Simulation summary

The nearest metal to an H on metal at an O vacancy holding two H (charge 0) in amorphous In-Ga-Zn oxide (In:Ga:Zn = 2:3:1) was studied in LAK on r2SCAN geometries (remark: such values missed their lab check, which had only other elements; a learned potential made the glass; some sites include a lasting rearrangement of the glass), where its site-averaged magnitude of C_Q for ¹¹⁵In (5 sites with In in that position) equals 233 MHz, its magnitude of the ¹¹⁵In NQCC C_Q, lowest of 5 In-occupied sites equals 134 MHz, its ¹¹⁵In C_Q magnitude (max. of 5 In sites) equals 300 MHz and its 1σ spread in the magnitude of C_Q(¹¹⁵In) across 5 In sites equals 64 MHz. A metal with a share of the trapped electrons at interstitial H (charge -1; with two electrons trapped on metals) in amorphous indium gallium zinc oxide with an atomic ratio of In:Ga:Zn = 1:1:2 was studied in DFT (r2SCAN) (remark: such values missed their lab check, which had only other elements; a learned potential made the glass; most sites may ionize in a larger cell; some sites aren't minima in HSE06; most sites include a lasting rearrangement of the glass; most sites are probably less stable than at charge +1), where its mean absolute ¹¹⁵In NQCC (C_Q) for the 5 sites with 5 O in the first coordination shell equals 175 MHz. Within LAK on r2SCAN geometries, the nearest metal to an H on metal at interstitial H (charge -1) in amorphous In-Ga oxide (In:Ga = 1:1) (remark: such values missed their lab check, which had only other elements; a learned potential made the glass; some sites include a lasting rearrangement of the glass; most sites probably have a lower form) is found to have a site-averaged magnitude of C_Q for ¹¹⁵In (12 sites with In in that position) of 274 MHz, a magnitude of the ¹¹⁵In NQCC C_Q, lowest of 12 In-occupied sites of 175 MHz, a ¹¹⁵In C_Q magnitude (max. of 12 In sites) of 439 MHz, a 1σ spread in the magnitude of C_Q(¹¹⁵In) across 12 In sites of 86 MHz, a mean ¹¹⁵In abs(C_Q), 4 sites bonded to 4 O and 1 H of 228 MHz and a mean ¹¹⁵In abs(C_Q), 6 sites bonded to 5 O and 1 H of 257 MHz. A metal with a share of the trapped electrons at interstitial H (charge -1; with two electrons trapped on metals) in amorphous indium gallium zinc oxide with an atomic ratio of In:Ga:Zn = 1:3:6 was studied in DFT (r2SCAN) (remark: such values missed their lab check, which had only other elements; a learned potential made the glass; some sites may ionize in a larger cell; most sites include a lasting rearrangement of the glass; most sites are probably less stable than at charge +1), where its site-averaged magnitude of C_Q for ¹¹⁵In (17 sites with In in that position) equals 299 MHz, its magnitude of the ¹¹⁵In NQCC C_Q, lowest of 17 In-occupied sites equals 82 MHz, its ¹¹⁵In C_Q magnitude (max. of 17 In sites) equals 437 MHz, its 1σ spread in the magnitude of C_Q(¹¹⁵In) across 17 In sites equals 95 MHz, its mean absolute ¹¹⁵In NQCC (C_Q) for the 6 sites with 3 O in the first coordination shell equals 353 MHz and its mean absolute ¹¹⁵In NQCC (C_Q) for the 10 sites with 4 O in the first coordination shell equals 288 MHz. Within HSE06 on r2SCAN geometries, the metal atom (of those within 4 Å) whose 1s level changes most at interstitial H (charge +1) in amorphous InGaZnO4 (cooled at 3 K/ps) (remark: such values missed their lab check, which had only other elements; a learned potential made the glass; some sites include a lasting rearrangement of the glass) is found to have a site-averaged magnitude of C_Q for ¹¹⁵In (18 sites with In in that position) of 268 MHz, a magnitude of the ¹¹⁵In NQCC C_Q, lowest of 18 In-occupied sites of 147 MHz, a ¹¹⁵In C_Q magnitude (max. of 18 In sites) of 379 MHz, a 1σ spread in the magnitude of C_Q(¹¹⁵In) across 18 In sites of 63 MHz, a mean absolute ¹¹⁵In NQCC (C_Q) for the 9 sites with 5 O in the first coordination shell of 293 MHz and a mean absolute ¹¹⁵In NQCC (C_Q) for the 9 sites with 6 O in the first coordination shell of 244 MHz. Within DFT (r2SCAN), the metal atom (of those within 4 Å) whose 1s level changes most at interstitial H (charge +1) in a-In-Ga-O (cation ratio In:Ga = 1:2) (remark: such values missed their lab check, which had only other elements; a learned potential made the glass; some sites aren't minima in HSE06; some sites include a lasting rearrangement of the glass) is found to have a site-averaged magnitude of C_Q for ¹¹⁵In (11 sites with In in that position) of 241 MHz, a magnitude of the ¹¹⁵In NQCC C_Q, lowest of 11 In-occupied sites of 145 MHz, a ¹¹⁵In C_Q magnitude (max. of 11 In sites) of 425 MHz, a 1σ spread in the magnitude of C_Q(¹¹⁵In) across 11 In sites of 86 MHz, a mean absolute ¹¹⁵In NQCC (C_Q) for the 3 sites with 5 O in the first coordination shell of 208 MHz and a mean absolute ¹¹⁵In NQCC (C_Q) for the 7 sites with 6 O in the first coordination shell of 251 MHz. Within HSE06 on r2SCAN geometries, a metal with a share of the trapped electrons at interstitial H (charge -1; with two electrons trapped on metals) in amorphous indium gallium zinc oxide with an atomic ratio of In:Ga:Zn = 1:3:2 (remark: such values missed their lab check, which had only other elements; a learned potential made the glass; some sites may ionize in a larger cell; some sites include a lasting rearrangement of the glass; most sites are probably less stable than at charge +1) is found to have a mean absolute ¹¹⁵In NQCC (C_Q) for the 6 sites with 5 O in the first coordination shell of 342 MHz. Within HSE06 on r2SCAN geometries, the metal atom (of those within 4 Å) whose 1s level changes most at interstitial H (charge +1) in a-In-Zn-O (cation ratio In:Zn = 5:1) (remark: such values missed their lab check, which had only other elements; a learned potential made the glass; some sites include a lasting rearrangement of the glass) is found to have a mean absolute ¹¹⁵In NQCC (C_Q) for the 7 sites with 6 O in the first coordination shell of 145 MHz. Within DFT (r2SCAN), a metal with a share of the trapped electrons at an O vacancy (charge 0) in a-In-Zn-O (cation ratio In:Zn = 1:2) (remark: such values missed their lab check, which had only other elements; a learned potential made the glass; some sites may ionize in a larger cell; some sites aren't minima in HSE06; some sites include a lasting rearrangement of the glass) is found to have a site-averaged magnitude of C_Q for ¹¹⁵In (21 sites with In in that position) of 232 MHz, a magnitude of the ¹¹⁵In NQCC C_Q, lowest of 21 In-occupied sites of 48 MHz, a ¹¹⁵In C_Q magnitude (max. of 21 In sites) of 459 MHz, a 1σ spread in the magnitude of C_Q(¹¹⁵In) across 21 In sites of 105 MHz, a mean absolute ¹¹⁵In NQCC (C_Q) for the 6 sites with 3 O in the first coordination shell of 298 MHz and a mean absolute ¹¹⁵In NQCC (C_Q) for the 10 sites with 4 O in the first coordination shell of 237 MHz.